Computed values

Compound; Case; Method; Remark; Result
surface reaction MoCl5(ads) + Al(ads) → MoCl4(ads) + AlCl(ads) on Mo(321) bearing 5.4 preadsorbed Al per nm²; 1.11 nm² cell; harmonic transition-state theory on rev-vdW-DF2; "this method missed its lab check on clean surfaces' barriers; it may split as it lands; may be too fast, as any rise to the separated fragments isn't counted"; "log10 k_fwd (s⁻¹ per site, unit coverages) at 200 °C 10.8; log10 k_fwd (s⁻¹ per site, unit coverages) at 300 °C 11.2; log10 k_fwd (s⁻¹ per site, unit coverages) at 400 °C 11.5"
the reaction RhCp(CO)2* → RhCp(CO)* + CO* on Rh(111) precovered with 7.6 CO per nm²; 1.57 nm² cell; harmonic transition-state theory on optB88-vdW//rev-vdW-DF2; "the same calculation in rev-vdW-DF2 missed its lab check on clean surfaces' barriers; may be too fast, as any rise to the separated fragments isn't counted"; "log10 of the rate constant of the forward reaction in s⁻¹ at 200 °C 12.2; log10 of the rate constant of the forward reaction in s⁻¹ at 300 °C 12.3; log10 of the rate constant of the forward reaction in s⁻¹ at 400 °C 12.4; common logarithm of the reaction probability per surface collision from the gas phase at 300 °C, layer blocking not included 0.0"
the reaction CHCHCCHCHCHC* → CHCCHCHCHC* + CH* on Ni/Si-terminated NiSi(010) (axes b < a < c); -; harmonic transition-state theory on RPBE//rev-vdW-DF2; "the surface itself rearranges; the barrier may be too low, as DFT didn't follow the whole path"; "log10 of the rate constant of the forward reaction in s⁻¹ at 200 °C 1.5; log10 of the rate constant of the forward reaction in s⁻¹ at 300 °C 3.6; log10 of the rate constant of the forward reaction in s⁻¹ at 400 °C 5.1; log10(k_rev/s⁻¹) at 300 °C, per site at unit coverages 5.7"
reaction HCOOH* → HCO* + OH* on Ru(0001) precovered with 2.9 tmm per nm²; 1.02 nm² cell, tmm: trimethylenemethane; harmonic transition-state theory on rev-vdW-DF2; this method missed its lab check on clean surfaces' barriers; "log10 of the rate constant of the forward reaction in s⁻¹ at 200 °C 11.1; log10 of the rate constant of the forward reaction in s⁻¹ at 300 °C 11.5; log10 of the rate constant of the forward reaction in s⁻¹ at 400 °C 11.7"
splitting of Ir(CH2CHCH2)2* into co-products Ir(CH2CHCH2)* and CH2CHCH2* on the (100) face of iridium; -; harmonic transition-state theory on optB88-vdW//rev-vdW-DF2; "the same calculation in rev-vdW-DF2 missed its lab check on barriers; close to its periodic image, so may depend on the cell's size; an earlier saddle may be higher"; "log10 of the rate constant of the forward reaction in s⁻¹ at 200 °C 9.5; log10 of the rate constant of the forward reaction in s⁻¹ at 300 °C 10.0; log10 of the rate constant of the forward reaction in s⁻¹ at 400 °C 10.3; log10(k_rev/s⁻¹) at 300 °C, per site at unit coverages 8.1"
CH3NH(a) → CH2NH(a) + H(a) on RuAl(110)-Al/Ru; -; harmonic transition-state theory on RPBE//rev-vdW-DF2; -; "log10 of the rate constant of the forward reaction in s⁻¹ at 200 °C 6.7; log10 of the rate constant of the forward reaction in s⁻¹ at 300 °C 7.7; log10 of the rate constant of the forward reaction in s⁻¹ at 400 °C 8.4; log10(k_rev/s⁻¹) at 300 °C, per site at unit coverages 5.3"
the reaction Ti(CH3CH(CH3)O)4* → Ti(CH3CH(CH3)O)3(CH3C(CH3)O)* + H* on Si-terminated C54-TiSi2(111) precovered with 7.7 CH3 per nm²; 1.82 nm² cell; harmonic transition-state theory on RPBE//rev-vdW-DF2; "the surface itself rearranges; an adsorbed state may be short-lived; a lower path may have been missed; may be too fast, as any rise to the separated fragments isn't counted; the reactant is unbound in this method, so this means little"; "log10 of the rate constant of the forward reaction in s⁻¹ at 200 °C -12.3; log10 of the rate constant of the forward reaction in s⁻¹ at 300 °C -7.8; log10 of the rate constant of the forward reaction in s⁻¹ at 400 °C -4.7"
SiH3CH3* → CH3* + SiH3* on tetragonal MoSi2(112) (Si-terminated) with 1.8 C6H6/nm² preadsorbed; 1.65 nm² cell; harmonic transition-state theory on RPBE//rev-vdW-DF2; the reactant is unbound in this method, so this means little; "log10 of the rate constant of the forward reaction in s⁻¹ at 200 °C -9.7; log10 of the rate constant of the forward reaction in s⁻¹ at 300 °C -6.1; log10 of the rate constant of the forward reaction in s⁻¹ at 400 °C -3.6"
dissociation CoO(Me-amd)* → CoO* + Me-amd* on the Co(0001) surface; Me-amd: N,N'-dimethylacetamidinate; harmonic transition-state theory on rev-vdW-DF2; "this method missed its lab check on barriers; the saddle has no imaginary mode on a rigid slab"; "log10 of the rate constant of the forward reaction in s⁻¹ at 200 °C 4.6; log10 of the rate constant of the forward reaction in s⁻¹ at 300 °C 5.9; log10 of the rate constant of the forward reaction in s⁻¹ at 400 °C 6.9; log10(k_rev/s⁻¹) at 300 °C, per site at unit coverages 9.2"
the reaction HfNF* → HfN* + F* on Hf/N-terminated HfN(100); -; harmonic transition-state theory on r2SCAN+rVV10//rev-vdW-DF2; the same calculation in rev-vdW-DF2 missed its lab check on barriers; "log10 of the rate constant of the forward reaction in s⁻¹ at 200 °C -0.1; log10 of the rate constant of the forward reaction in s⁻¹ at 300 °C 2.1; log10 of the rate constant of the forward reaction in s⁻¹ at 400 °C 3.7; log10(k_rev/s⁻¹) at 300 °C, per site at unit coverages 5.9"
the reaction (Cp)* → cyclo[CCHCHCHCH]* + H* on Pt(111); -; harmonic transition-state theory on r2SCAN+rVV10//rev-vdW-DF2; the same calculation in rev-vdW-DF2 missed its lab check on barriers; "log10 of the rate constant of the forward reaction in s⁻¹ at 200 °C 1.1; log10 of the rate constant of the forward reaction in s⁻¹ at 300 °C 3.3; log10 of the rate constant of the forward reaction in s⁻¹ at 400 °C 4.9; log10(k_rev/s⁻¹) at 300 °C, per site at unit coverages 7.4"
reaction AlBrCl* → AlBr* + Cl* on Al-terminated D023-ZrAl3(110); -; harmonic transition-state theory on RPBE//rev-vdW-DF2; -; "log10 of the rate constant of the forward reaction in s⁻¹ at 200 °C 9.9; log10 of the rate constant of the forward reaction in s⁻¹ at 300 °C 10.4; log10 of the rate constant of the forward reaction in s⁻¹ at 400 °C 10.7; log10(k_rev/s⁻¹) at 300 °C, per site at unit coverages 10.8"
scission of chemisorbed Ni(CH2CHCH2) into adsorbed Ni and adsorbed CH2CHCH2 on Al-terminated Ni2Al3(10-11); -; harmonic transition-state theory on optB88-vdW//rev-vdW-DF2; the same calculation in rev-vdW-DF2 missed its lab check on barriers; "log10 of the rate constant of the forward reaction in s⁻¹ at 200 °C 5.0; log10 of the rate constant of the forward reaction in s⁻¹ at 300 °C 6.4; log10 of the rate constant of the forward reaction in s⁻¹ at 400 °C 7.3; log10(k_rev/s⁻¹) at 300 °C, per site at unit coverages 6.5"
reaction AlH3(N(CH3)3)* → AlH2(N(CH3)3)* + H* on Al-terminated γ-TiAl(110) precovered with 8.8 CH3 per nm²; 1.37 nm² cell; harmonic transition-state theory on r2SCAN+rVV10//rev-vdW-DF2; "the same calculation in rev-vdW-DF2 missed its lab check on clean surfaces' barriers; the surface itself rearranges; the layer rearranges into a lower form than its reference; it may split as it lands; counts from the reactant's rearranged layer; the search may have missed a lower arrangement of the layer; may include a further rebuilding of the surface; the layer is metastable; the slab's lower magnetic state isn't used; may be too fast, as any rise to the separated fragments isn't counted"; "log10 of the rate constant of the forward reaction in s⁻¹ at 200 °C 4.5; log10 of the rate constant of the forward reaction in s⁻¹ at 300 °C 6.0; log10 of the rate constant of the forward reaction in s⁻¹ at 400 °C 7.1"
elementary step CoCl2* + SiCl3* → CoCl* + SiCl4* on Co/Si-terminated CoSi2(110); -; harmonic transition-state theory on optB88-vdW//rev-vdW-DF2; "the same calculation in rev-vdW-DF2 missed its lab check on barriers; the saddle is only one stage's, and another may be higher; a much lower path may exist; DFT didn't follow the whole path"; "log10 k_fwd (s⁻¹ per site, unit coverages) at 200 °C -8.6; log10 k_fwd (s⁻¹ per site, unit coverages) at 300 °C -4.8; log10 k_fwd (s⁻¹ per site, unit coverages) at 400 °C -2.1; log10(k_rev/s⁻¹) at 300 °C, per site at unit coverages -3.7"